Simulation summary

Calculations on KCuInCl₆ (C2, no. 5) with r²SCAN+U+rVV10 yield a site moments (Cu) of 0.61 μB.
Calculations on PuVF₆ (C2/m, no. 12) with r²SCAN+U yield a site moments (Pu) of 4.39 μB and a site moments (V) of 1.56 μB.